Task: estimate the RPBE result for Er$_{2}$Rh$_{3}$Ge (01$\bar{1}$2) in R$\bar{3}$m.
Answer: DFT-RPBE adsorption energy E$_{ads}$ of H -0.83 eV, ΔE$_{ads}$(CH$_{3}$) at the RPBE level 0.64 eV and RPBE adsorption energy difference ΔE_H − ΔE_CH$_{3}$ -1.47 eV

Task: estimate the RPBE result for Nd$_{4}$Ni$_{2}$PbSb$_{3}$ (001) in Amm2.
Answer: DFT-RPBE adsorption energy E$_{ads}$ of H -0.12 eV, ΔE$_{ads}$(CH$_{3}$) at the RPBE level 1.34 eV and RPBE adsorption energy difference ΔE_H − ΔE_CH$_{3}$ -1.46 eV

Task: estimate the RPBE result for Pd$_{2}$Sb (10$\bar{1}$1) in P$\bar{6}$2m.
Answer: DFT-RPBE adsorption energy E$_{ads}$ of H -0.11 eV, DFT-RPBE adsorption energy E$_{ads}$ of S -0.51 eV and ΔE_H* − ΔE_S* (RPBE) 0.41 eV

Task: estimate the RPBE result for Rh$_{3}$PbGe$_{2}$ (100) in P2$_{1}$/c.
Answer: DFT-RPBE adsorption energy E$_{ads}$ of H -0.16 eV, ΔE$_{ads}$(CH$_{3}$) at the RPBE level 1.17 eV and RPBE adsorption energy difference ΔE_H − ΔE_CH$_{3}$ -1.33 eV

Task: estimate the RPBE result for the (001) surface of La2Pt2InSnGe2 in Immm.
Answer: DFT-RPBE adsorption energy E$_{ads}$ of H -0.10 eV, ΔE$_{ads}$(CH$_{3}$) at the RPBE level 0.93 eV and RPBE adsorption energy difference ΔE_H − ΔE_CH$_{3}$ -1.02 eV

Task: estimate the RPBE result for the (010) surface of ThPd2 in Cmcm.
Answer: DFT-RPBE adsorption energy E$_{ads}$ of H -0.23 eV, ΔE$_{ads}$(CO) at the RPBE level -0.97 eV and RPBE adsorption energy difference ΔE_H − ΔE_CO 0.74 eV

Task: estimate the RPBE result for the (001) surface of NdRh2In7 in P4/mmm.
Answer: DFT-RPBE adsorption energy E$_{ads}$ of H 0.14 eV, ΔE$_{ads}$(CH$_{3}$) at the RPBE level 1.10 eV and RPBE adsorption energy difference ΔE_H − ΔE_CH$_{3}$ -0.96 eV

Task: estimate the RPBE result for ThNiCuGe$_{2}$ (103) in I$\bar{4}$m2.
Answer: DFT-RPBE adsorption energy E$_{ads}$ of H 0.05 eV, ΔE$_{ads}$(CH$_{3}$) at the RPBE level 0.96 eV and RPBE adsorption energy difference ΔE_H − ΔE_CH$_{3}$ -0.90 eV

Q: What does RPBE give for ZrGe$_{2}$ (021) in Cmcm?
A: The DFT-RPBE adsorption energy E$_{ads}$ of H is 0.02 eV, the DFT-RPBE adsorption energy E$_{ads}$ of N is -0.17 eV and the ΔE_H* − ΔE_N* (RPBE) is 0.20 eV.

Task: estimate the RPBE result for the (0001) surface of TiNbPt8 in P-3m1.
Answer: DFT-RPBE adsorption energy E$_{ads}$ of H -0.27 eV, ΔE$_{ads}$(OH) at the RPBE level 1.09 eV and RPBE adsorption energy difference ΔE_H − ΔE_OH -1.35 eV

Q: What does RPBE give for the (11-1) facet of Ni2ErB2 in C2/c, #15?
A: The DFT-RPBE adsorption energy E$_{ads}$ of H is -0.50 eV, the DFT-RPBE adsorption energy E$_{ads}$ of N is -1.23 eV and the ΔE_H* − ΔE_N* (RPBE) is 0.73 eV.

Task: estimate the RPBE result for the (001) surface of LuPt3B in P4mm.
Answer: DFT-RPBE adsorption energy E$_{ads}$ of H -0.04 eV, ΔE$_{ads}$(CH$_{3}$) at the RPBE level 0.91 eV and RPBE adsorption energy difference ΔE_H − ΔE_CH$_{3}$ -0.95 eV

Q: What does RPBE give for the (120) surface of Ni4SiP in Pmn21?
A: The DFT-RPBE adsorption energy E$_{ads}$ of H is -0.35 eV.

Task: estimate the RPBE result for the (001) surface of ThAs2 in P4/nmm.
Answer: DFT-RPBE adsorption energy E$_{ads}$ of H -0.23 eV, ΔE$_{ads}$(CO) at the RPBE level -0.35 eV and RPBE adsorption energy difference ΔE_H − ΔE_CO 0.12 eV

Q: What does RPBE give for LaRuGe (001) in P4/nmm?
A: The DFT-RPBE adsorption energy E$_{ads}$ of H is -0.01 eV, the ΔE$_{ads}$(CH$_{3}$) at the RPBE level is 0.83 eV and the RPBE adsorption energy difference ΔE_H − ΔE_CH$_{3}$ is -0.85 eV.

Task: estimate the RPBE result for ScCu$_{4}$In (111) in F$\bar{4}$3m.
Answer: DFT-RPBE adsorption energy E$_{ads}$ of H -0.34 eV, ΔE$_{ads}$(CH$_{3}$) at the RPBE level 1.04 eV and RPBE adsorption energy difference ΔE_H − ΔE_CH$_{3}$ -1.38 eV

Q: What does RPBE give for UOs$_{2}$Si$_{2}$ (001) in I4/mmm?
A: The DFT-RPBE adsorption energy E$_{ads}$ of H is -0.05 eV, the DFT-RPBE adsorption energy E$_{ads}$ of N is -1.49 eV and the ΔE_H* − ΔE_N* (RPBE) is 1.44 eV.

Q: What does RPBE give for RhCu$_{2}$Be$_{2}$ (001) in P4/mmm?
A: The DFT-RPBE adsorption energy E$_{ads}$ of H is 0.05 eV.

Task: estimate the RPBE result for AcMg$_{2}$Pd$_{2}$ (112) in I4/mmm.
Answer: DFT-RPBE adsorption energy E$_{ads}$ of H -0.34 eV, ΔE$_{ads}$(CO) at the RPBE level -0.58 eV and RPBE adsorption energy difference ΔE_H − ΔE_CO 0.24 eV

Q: What does RPBE give for GdP (100) in Fm$\bar{3}$m?
A: The DFT-RPBE adsorption energy E$_{ads}$ of H is 0.45 eV, the ΔE$_{ads}$(CH$_{3}$) at the RPBE level is 1.44 eV and the RPBE adsorption energy difference ΔE_H − ΔE_CH$_{3}$ is -0.99 eV.

Q: What does RPBE give for LaCo$_{2}$As$_{2}$ (001) in I4/mmm?
A: The DFT-RPBE adsorption energy E$_{ads}$ of H is -0.30 eV, the DFT-RPBE adsorption energy E$_{ads}$ of N is -0.03 eV and the ΔE_H* − ΔE_N* (RPBE) is -0.26 eV.

Task: estimate the RPBE result for the (001) surface of Ni2Cu2Al in I4/mmm.
Answer: DFT-RPBE adsorption energy E$_{ads}$ of H 0.06 eV, ΔE$_{ads}$(CO) at the RPBE level -0.60 eV and RPBE adsorption energy difference ΔE_H − ΔE_CO 0.66 eV

Task: estimate the RPBE result for Hf$_{2}$SiAs$_{3}$ (001) in P$\bar{4}$m2.
Answer: DFT-RPBE adsorption energy E$_{ads}$ of H -0.20 eV, ΔE$_{ads}$(OH) at the RPBE level 0.37 eV and RPBE adsorption energy difference ΔE_H − ΔE_OH -0.57 eV

Task: estimate the RPBE result for VNi$_{2}$Pd$_{4}$Pt$_{3}$ (010) in Pm.
Answer: DFT-RPBE adsorption energy E$_{ads}$ of H -0.44 eV, ΔE$_{ads}$(OH) at the RPBE level -0.97 eV and RPBE adsorption energy difference ΔE_H − ΔE_OH 0.54 eV

Task: estimate the RPBE result for ScPt$_{3}$B (001) in Cmm2.
Answer: DFT-RPBE adsorption energy E$_{ads}$ of H -0.19 eV, ΔE$_{ads}$(CH$_{3}$) at the RPBE level 0.91 eV and RPBE adsorption energy difference ΔE_H − ΔE_CH$_{3}$ -1.10 eV

Q: What does RPBE give for Co$_{2}$FeSi (110) in Fm$\bar{3}$m?
A: The DFT-RPBE adsorption energy E$_{ads}$ of H is -0.57 eV, the ΔE$_{ads}$(CH$_{3}$) at the RPBE level is 0.69 eV and the RPBE adsorption energy difference ΔE_H − ΔE_CH$_{3}$ is -1.26 eV.

Task: estimate the RPBE result for HfNbC$_{2}$ (110) in P4/mmm.
Answer: DFT-RPBE adsorption energy E$_{ads}$ of H 0.12 eV, DFT-RPBE adsorption energy E$_{ads}$ of N 0.36 eV and ΔE_H* − ΔE_N* (RPBE) -0.23 eV

Task: estimate the RPBE result for the (101) surface of MgPdSn in Pnma.
Answer: DFT-RPBE adsorption energy E$_{ads}$ of H -0.11 eV, ΔE$_{ads}$(CO) at the RPBE level -1.12 eV and RPBE adsorption energy difference ΔE_H − ΔE_CO 1.01 eV

Q: What does RPBE give for NdPt$_{3}$B (111) in P4mm?
A: The DFT-RPBE adsorption energy E$_{ads}$ of H is -0.43 eV, the ΔE$_{ads}$(CH$_{3}$) at the RPBE level is 0.73 eV and the RPBE adsorption energy difference ΔE_H − ΔE_CH$_{3}$ is -1.16 eV.

Task: estimate the RPBE result for Mg$_{2}$RhPd (001) in Pmma.
Answer: DFT-RPBE adsorption energy E$_{ads}$ of H -0.14 eV, ΔE$_{ads}$(CO) at the RPBE level -1.05 eV and RPBE adsorption energy difference ΔE_H − ΔE_CO 0.91 eV

Task: estimate the RPBE result for HfTiN$_{2}$ (001) in I4$_{1}$/amd.
Answer: DFT-RPBE adsorption energy E$_{ads}$ of H -0.24 eV

Q: What does RPBE give for Mg$_{2}$TiNi$_{2}$ (001) in I4/mmm?
A: The DFT-RPBE adsorption energy E$_{ads}$ of H is -0.01 eV, the ΔE$_{ads}$(CO) at the RPBE level is -0.53 eV and the RPBE adsorption energy difference ΔE_H − ΔE_CO is 0.52 eV.